formula & space group & system & method & remark & result \\
\hline
hexagonal LaB$_{4}$C$_{4}$ & P$\bar{6}$m2 & +2.4% equibiaxial strain in (0001), other strain components zero & AM05 & - & DOS near E$_{F}$ (about ±0.2 eV) 0.443 states/eV per atom \\
PbHgTe2 & C2/m & - & AM05 & - & DOS near E$_{F}$ (about ±0.2 eV) 0.329 states/eV per atom \\
trigonal MoTaSnS$_{6}$ & P3m1 & P = 3 GPa & rev-vdW-DF2 & - & DOS near E$_{F}$ (about ±0.2 eV) 0.329 states/eV per atom \\
orthorhombic GaAgPd$_{4}$ & Cmmm & - & r2SCAN & - & DOS near E$_{F}$ (about ±0.2 eV) 0.331 states/eV per atom \\
rhombohedral Mo$_{2}$Ti$_{3}$C$_{2}$N$_{3}$ & R3m & - & AM05 & - & DOS near E$_{F}$ (about ±0.2 eV) 0.445 states/eV per atom \\
cubic Ag$_{7}$Ge & Fm$\bar{3}$m & keeping the Pd$_{7}$Ge lattice & LDA & - & DOS near E$_{F}$ (about ±0.2 eV) 0.251 states/eV per atom \\
hexagonal Zr$_{2}$SC & P6$_{3}$/mmc & keeping the Nb$_{2}$SC lattice & LDA & - & DOS near E$_{F}$ (about ±0.2 eV) 0.182 states/eV per atom \\
NbWMo2Rh2 & Imm2 & - & r2SCAN & - & DOS near E$_{F}$ (about ±0.2 eV) 0.830 states/eV per atom \\
trigonal MnPdCoFe$_{3}$ & P3m1 & P = 20 GPa & vdW-DF2 & - & DOS near E$_{F}$ (about ±0.2 eV) 1.173 states/eV per atom; near-E$_{F}$ spin polarization -19.20 %; largest atomic spin magnetic moment 2.933 μ_B \\
rhombohedral CuAgCl$_{6}$ & R$\bar{3}$ & P = 1.5 GPa & LDA & - & DOS near E$_{F}$ (about ±0.2 eV) 1.017 states/eV per atom \\
rhodplumsite (Pb$_{2}$Rh$_{3}$S$_{2}$) & - & +1.6% biaxial strain parallel to (0001) & r2SCAN & - & DOS near E$_{F}$ (about ±0.2 eV) 0.592 states/eV per atom; energy relative to the unstrained structure 5.532 meV per atom; average in-plane stress (tensile positive) 2.639 GPa \\
rhombohedral Mn$_{6}$Si & R$\bar{3}$m & - & r²SCAN+rVV10 & doubtful: the run may have ended in a false, metastable or unconverged electronic or spin state & DOS near E$_{F}$ (about ±0.2 eV) 0.855 states/eV per atom; near-E$_{F}$ spin polarization -51.18 %; largest atomic spin magnetic moment 3.804 μ_B \\